6H-zinc sulfide, point defect Ta_Zn (site 3 of 3), 1/18 substitution / r2SCAN / lattice constant a: 3.822 Å / lattice constant c: 18.75 Å / mean distance from the doped site to its 4 nearest neighbours: 2.392 Å / change in volume per atom: 1.213 %
benitoite-type BaSi4O9, point defect Li_Si (6-fold site), 1/8 substitution / PBEsol / theoretical widest gap near the Fermi level: 4.452 eV / theoretical gap between filled and empty levels: 0.000 eV
δ-Ni2Al3 (space group No. 164), point defect Li_Al (6-fold site), 1/18 substitution / PET-OMat-S (machine-learned potential) / substitution energy: 1.3 eV
A15 AlV3, point defect Ti_Al, 1/8 substitution / SOGGA / density of states within about 0.4 eV of the Fermi level: 1.391 states/eV per atom / largest spin moment on one atom: 0.000 μB
NiPdCo5Fe7 (space group No. 99) / vdW-DF2 (remark: doubtful: it includes the strain energy of another functional's geometry) / formation energy: 0.0 eV/atom
AlNi4Sr2Ge3 (space group No. 115), neutral point defect V_Ge (4-fold site), 30 atoms per supercell, pure elements as reference / mBEEF (remark: doubtful: it includes the strain energy of another functional's geometry) / formation energy: 2.7 eV
D022 InPd3, point defect W_Pd (site 2 of 2), 1/24 substitution / PBEsol / substitution energy: 1.9 eV
FeB-type lanthanum monosilicide / r2SCAN / density of states within about 0.2 eV of the Fermi level: 0.815 states/eV per atom
lithium ozonide(0 1 0) (space group No. 44), 12.4 Å thin film / LDA / work function: 6.6 eV
In2Bi2Sb2Te9, two-dimensional crystal / HSE06 / ionization energy: 5.4 eV
ordered CuI0.25Cl0.75 (space group No. 215) / PBEsol / hole mass (harmonic mean over directions): 0.572 m_e / shear modulus (Hill average): 12.44 GPa / Young's modulus (Hill average): 34.86 GPa / highest zone-centre vibration of the computed cell: 236.4 cm⁻¹ / energy of mixing from CuI and CuCl in the F-43m structure: 17.28 meV/atom / Poisson's ratio (Hill average): 0.401
Zn2Ti3N (space group No. 213), neutral point defect V_Zn, 24-atom supercell / LDA / density of states within about 0.4 eV of the Fermi level: 0.966 states/eV per atom
Cu8ZrMg3 (space group No. 156), point defect Zn_Cu (site 1 of 4), 1/24 substitution / r2SCAN / density of states within about 0.4 eV of the Fermi level: 0.402 states/eV per atom
BiGa2Au9 (space group No. 191), point defect Si_Ga, 1/6 substitution / vdW-DF3-opt2 / density of states within about 0.4 eV of the Fermi level: 0.311 states/eV per atom
Zn9Mg2Ca(1 0 0) (space group No. 12), 8.5 Å thin film / PBEsol / surface energy: 1.1 J/m2
Pt5Rh2Fe2 (space group No. 69) / r2SCAN-L / density of states within about 0.2 eV of the Fermi level: 0.868 states/eV per atom / spin polarisation near the Fermi level: -5.57 % / largest spin moment on one atom: 3.219 μB